Simulation summary

CuFeRh2O5 [Cmc21] was studied in r2SCAN+U+rVV10 (remark: the magnetic order is undecided), where its total magnetic moment per atom equals 0.33 μ_B/atom.
Within DFT-r2SCAN, Sc₂TaN₃ [P6₃/mmc, no. 194] is found to have a total magnetic moment per atom of 0.00 μ_B/atom.
Ni₂ZnAs₂ [R3m, no. 160] was studied in r2SCAN+rVV10, where its total magnetic moment per atom equals 0.00 μ_B/atom.
Within r2SCAN+U, BaU₂O₆ [Pnma, no. 62] is found to have a total magnetic moment per atom of 0.00 μ_B/atom.
Within DFT-r2SCAN, Y₂PtO₅ [Pnma, no. 62] is found to have a total magnetic moment per atom of 0.00 μ_B/atom.
TcClF3 [P-1] was studied in r2SCAN+rVV10, where its total magnetic moment per atom equals 0.00 μ_B/atom.
Y₃Fe₄Rh₂Ge₂Si₄ [I4/mmm, no. 139] was studied in DFT-r2SCAN (remark: the magnetic order is undecided), where its total magnetic moment per atom equals 0.70 μ_B/atom.
SrIn2GeO6 [Iba2] was studied in DFT-r2SCAN, where its total magnetic moment per atom equals 0.00 μ_B/atom.
CaCuO₂ [P4/mmm, no. 123] was studied in DFT-HSE06, where its total magnetic moment per atom equals 0.00 μ_B/atom.
Hf₃Nb₂Ge₃ [P6₃/mcm, no. 193] was studied in DFT-r2SCAN, where its total magnetic moment per atom equals 0.00 μ_B/atom.
Mn2TeCl2 [I-4m2] was studied in r2SCAN+rVV10, where its total magnetic moment per atom equals 0.00 μ_B/atom.
Within DFT-r2SCAN, YCoAl₄ [Pmma, no. 51] is found to have a total magnetic moment per atom of 0.00 μ_B/atom.
RbNaHfTeO₆ [F-43m, no. 216] was studied in r2SCAN+rVV10, where its total magnetic moment per atom equals 0.00 μ_B/atom.
Within r2SCAN+rVV10, Bi₂Mg₁₀Te₇ [Cmc2₁, no. 36] is found to have a total magnetic moment per atom of 0.00 μ_B/atom.
Within DFT-r2SCAN, MnFeAl [P6₃/mmc, no. 194] is found to have a total magnetic moment per atom of 1.98 μ_B/atom.
CoAlB [Pmmm, no. 47] was studied in DFT-r2SCAN, where its total magnetic moment per atom equals 0.00 μ_B/atom.
Bi₂SbSe₅ [C2/m, no. 12] was studied in DFT-r2SCAN, where its total magnetic moment per atom equals 0.00 μ_B/atom.
Within DFT-r2SCAN, TiP2S6 [Fdd2] is found to have a total magnetic moment per atom of 0.00 μ_B/atom.
Zn4BeO5 [P21] was studied in DFT-r2SCAN, where its total magnetic moment per atom equals 0.00 μ_B/atom.
PdZrF₈ [C2/c, no. 15] was studied in r2SCAN+rVV10, where its total magnetic moment per atom equals 0.00 μ_B/atom.
Within DFT-r2SCAN, Al₃NbO₆ [Cmcm, no. 63] is found to have a total magnetic moment per atom of 0.00 μ_B/atom.
Hg₄SiO₄ [P4₂/mmc, no. 131] was studied in r2SCAN+rVV10, where its total magnetic moment per atom equals 0.00 μ_B/atom.
Within DFT-r2SCAN, Hf₂Zr₂Mn₃ [P6/mmm, no. 191] is found to have a total magnetic moment per atom of 0.34 μ_B/atom.
Within r2SCAN+rVV10, CoHfS₃ [P4/mmm, no. 123] is found to have a total magnetic moment per atom of 0.00 μ_B/atom.